DFT results

DFT-r2SCAN gives Mn2Be (I4/mcm) a largest atomic moment of 3.15 μB, a magnetisation of 0.00 T, a size of the spin polarisation at Fermi level of 0.00 % and a lead of parallel spins over the best other order of -240.9 meV per magnetic atom.

DFT-r2SCAN gives BaCr5Fe3 (P-3m1) a largest atomic moment of 2.98 μB, a magnetisation of 0.00 T and a size of the spin polarisation at Fermi level of 0.00 %.

DFT-r2SCAN gives Ti3CrC (Cmcm) a largest atomic moment of 3.13 μB, a magnetisation of 0.00 T, a size of the spin polarisation at Fermi level of 0.00 % and a lead of parallel spins over the best other order of -16 meV per magnetic atom.

r2SCAN+rVV10 gives Ba3ScInN4 (C2/c) a largest atomic moment of 0.21 μB, a magnetisation of 0.00 T, a size of the spin polarisation at Fermi level of 0.00 % and a lead of parallel spins over the best other order of -30 meV per magnetic atom.

DFT-r2SCAN predicts that CoMnN2 (I-42d) has a largest atomic moment of 2.22 μB, a magnetisation of 0.00 T and a size of the spin polarisation at Fermi level of 97 %.

r2SCAN+rVV10 predicts that Bi2IrO7 (P21/c) has a largest atomic moment of 0.57 μB, a magnetisation of 0.01 T, a size of the spin polarisation at Fermi level of 25 % and a lead of parallel spins over the best other order of -32 meV per magnetic atom.

DFT-r2SCAN gives Sc2IrO5 (C2/c) a largest atomic moment of 0.32 μB, a magnetisation of 0.00 T and a lead of parallel spins over the best other order of -22 meV per magnetic atom.

DFT-r2SCAN gives Rb3CoO2 (Pnma) a largest atomic moment of 1.67 μB and a magnetisation of 0.00 T.

r2SCAN+D4 predicts that Hf2V (P-3m1) has a largest atomic moment of 2.10 μB, a magnetisation of 0.45 T, a size of the spin polarisation at Fermi level of 17 % and a lead of parallel spins over the best other order of 38 meV per magnetic atom.

r2SCAN+U predicts that Cu2ZrGeO6 (C2/m) has a largest atomic moment of 0.71 μB, a magnetisation of 0.00 T and a lead of parallel spins over the best other order of -11 meV per magnetic atom.

r2SCAN+U gives CuVF4 (P1) a largest atomic moment of 1.54 μB, a magnetisation of 0.24 T, a size of the spin polarisation at Fermi level of 84 % and a lead of parallel spins over the best other order of -8 meV per magnetic atom.

DFT-r2SCAN gives ordered Hf0.25Ti0.75 (R-3m) a largest atomic moment of 1.11 μB, a magnetisation of 0.00 T, a size of the spin polarisation at Fermi level of 0.00 % and a lead of parallel spins over the best other order of -20 meV per magnetic atom.

DFT-r2SCAN gives Pd8Si (C2/m) (remark: the magnetic order is undecided) a largest atomic moment of 0.24 μB, a magnetisation of 0.06 T, a size of the spin polarisation at Fermi level of 38 % and a lead of parallel spins over the best other order of 0.0 meV per magnetic atom.

DFT-r2SCAN predicts that EuTiCr3As5 (Cm) (remark: the magnetic order is undecided) has a largest atomic moment of 6.66 μB, a magnetisation of 0.59 T, a size of the spin polarisation at Fermi level of 50 % and a lead of parallel spins over the best other order of -5 meV per magnetic atom.

DFT-r2SCAN gives VPd2Cu (Pmmm) a largest atomic moment of 1.70 μB, a magnetisation of 0.00 T, a size of the spin polarisation at Fermi level of 0.00 % and a lead of parallel spins over the best other order of -77 meV per magnetic atom.

DFT-r2SCAN predicts that FeB3 (C2/m) (remark: the magnetic order is undecided) has a largest atomic moment of 2.16 μB, a magnetisation of 0.00 T and a size of the spin polarisation at Fermi level of 0.00 %.

DFT-r2SCAN gives Cu2PdGeO5 (P-1) a largest atomic moment of 0.61 μB, a magnetisation of 0.00 T and a lead of parallel spins over the best other order of -41 meV per magnetic atom.

DFT-r2SCAN predicts that AlOsO4 (Cmmm) has a largest atomic moment of 1.04 μB, a magnetisation of 0.00 T, a size of the spin polarisation at Fermi level of 0.00 % and a lead of parallel spins over the best other order of -42 meV per magnetic atom.

r2SCAN+U+rVV10 predicts that Ba4MgScRuMoO12 (Pmmn) has a largest atomic moment of 1.51 μB, a magnetisation of 0.00 T and a lead of parallel spins over the best other order of -30 meV per magnetic atom.

DFT-r2SCAN predicts that LaCoC (P4/mmm) has a largest atomic moment of 1.29 μB, a magnetisation of 0.00 T, a size of the spin polarisation at Fermi level of 0.00 % and a lead of parallel spins over the best other order of -98 meV per magnetic atom.

r2SCAN+U gives BaLaCoRuO6 (R3) a largest atomic moment of 2.58 μB, a magnetisation of 0.00 T and a lead of parallel spins over the best other order of -29 meV per magnetic atom.

r2SCAN+rVV10 predicts that Mn2GeTaSe6 (P21/m) (remark: the magnetic order is undecided) has a largest atomic moment of 4.13 μB, a magnetisation of 0.22 T, a size of the spin polarisation at Fermi level of 18 % and a lead of parallel spins over the best other order of -6 meV per magnetic atom.

r2SCAN+rVV10 predicts that VAu5BeSb3 (Pmma) has a largest atomic moment of 1.86 μB, a magnetisation of 0.00 T, a size of the spin polarisation at Fermi level of 0.00 % and a lead of parallel spins over the best other order of -85 meV per magnetic atom.

DFT-r2SCAN predicts that CrAuAl2 (Pmmn) (remark: the magnetic order is undecided) has a largest atomic moment of 2.98 μB, a magnetisation of 0.06 T and a size of the spin polarisation at Fermi level of 13 %.

DFT-r2SCAN predicts that CsMn2SbBr2 (Pnma) has a largest atomic moment of 4.17 μB, a magnetisation of 0.00 T and a lead of parallel spins over the best other order of -285 meV per magnetic atom.

r2SCAN+U+rVV10 gives Fe(OH)3·H2O (R3) (remark: the magnetic order is undecided) a largest atomic moment of 3.97 μB, a magnetisation of 0.25 T and a lead of parallel spins over the best other order of -71.3 meV per magnetic atom.

r2SCAN+rVV10 predicts that Bi3NbO5 (I4mm) has a largest atomic moment of 0.36 μB, a magnetisation of 0.00 T, a size of the spin polarisation at Fermi level of 0.00 % and a lead of parallel spins over the best other order of -10 meV per magnetic atom.

DFT-r2SCAN gives Nd2Cu4PdO8 (P4/mmm) (remark: 4f moments left out) a largest atomic moment of 0.39 μB, a magnetisation of 0.00 T and a lead of parallel spins over the best other order of -33 meV per magnetic atom.

r2SCAN+rVV10 predicts that CuCo2Se3 (P-3m1) has a largest atomic moment of 1.75 μB, a magnetisation of 0.00 T and a size of the spin polarisation at Fermi level of 0.00 %.

r2SCAN+U gives Ruddlesden–Popper Sr3V2O7 (remark: the magnetic order is undecided) a largest atomic moment of 0.75 μB and a magnetisation of 0.00 T.

DFT-r2SCAN predicts that LiLaTc2O6 (R3) has a largest atomic moment of 1.48 μB, a magnetisation of 0.00 T and a lead of parallel spins over the best other order of -290.6 meV per magnetic atom.

DFT-r2SCAN gives Ce2MnSe4 (Pc) a largest atomic moment of 4.18 μB and a magnetisation of 0.00 T.